We ran r²SCAN on the (001) surface of In [I4/mmm] (11.2 Å film) (remark: doubtful) and found that its DOS near EF (about ±0.2 eV) is 0.478 states/eV per atom.

When Si2CSn [Cm] is calculated with PBEsol, the heat of formation is 0.31 eV per atom.